DFT results

We ran r2SCAN on HSE06 geometries on a defect pair of an interstitial hydrogen atom and a silicon monovacancy in β-silicon carbide (3C polytype, charge -1, spin 1, about C3v symmetry, nucleus: H with 1 C at 1.10 Å, part of the defect, 2.5 Å from the atom with the most spin) and found that its isotropic ¹H hyperfine coupling a is 0.45 MHz, its axial ¹H hyperfine coupling b (A∥ = a + 2b) is 0.66 MHz and its net spin on the atom (in its Voronoi cell) is 0.034 electrons.